DFT results

[PET-OMAD-S (machine-learned potential)] In2Ga5As7 (R3m, No. 160), +2% (0001) biaxial strain, out-of-plane dimension fixed: ΔE vs. the undeformed cell = 8.091 meV/atom, mean in-plane stress (negative in compression) = 2.587 GPa
[PET-OMat-S (machine-learned potential)] MgZn5O6 (P3m1, No. 156), +2% (0001) biaxial strain, out-of-plane dimension fixed: ΔE vs. the undeformed cell = 8.656 meV/atom, mean in-plane stress (negative in compression) = 5.435 GPa
[PBEsol] Sr2HfTiO6 (Pmm2, No. 25), +1% axial strain in the [010] direction: ΔE vs. the undeformed cell = 1.045 meV/atom, uniaxial normal stress (compression negative) = 2.770 GPa
[MACE-MPA-0 (machine-learned potential)] Ag6TeSe5 (P3m1, No. 156), -1.5% (0001) biaxial strain: ΔE vs. the undeformed cell = 1.876 meV/atom, mean in-plane stress (negative in compression) = -0.760 GPa